Simulation summary

| Formula | Case | Functional | Bader charge on N in the ground state [e] | net Bader charge of the core-ionized nitrogen atom, core-hole charge included [e] |
|---|---|---|---|---|
| β-Si3N4(0001) (6.0 NH2/nm², 6.0 NH/nm²) | surface N atom (bonded to 2 H and Si, and to Al of the adsorbate; donating an H bond to N; level with the adsorbate-free surface's top heavy atom) beside intact adsorbed AlEt3, coverage = 0.67/nm2 | r2SCAN on r2SCAN+rVV10 geometries | -1.73 | -1.51 |